Computed values

crystal, space group, theory, volume [Å³/atom]
SmEuLi2Si3, #63, PBE+U, 20.2